Computed values

At the HSE06 level, Y5TiN6 in #12 shows a density of states within about 0.4 eV of the Fermi energy of 0.131 states/eV per atom. According to HISS, a (001) film of BaCaSn (about 10 Å thick, with Sr for the outermost Ba) has a theoretical smallest direct gap of 0.801 eV.